First-principles data

HSE06 gives LiTl2CoCl6 (Fm-3m, No. 225) a calculated direct gap Eg^dir of 2.37 eV.

VASP (PBEsol with hybrid band edges) gives beryllium-doped GaSb with a dopant concentration of 10^19.33 cm⁻³, grown at 700 °C and anion share 1 a log10 of the hole concentration in cm⁻³ of 19.33, a compensating charge density (log10 of the value in cm⁻³) of 16.58 and a dopant supersaturation of -0.377 eV.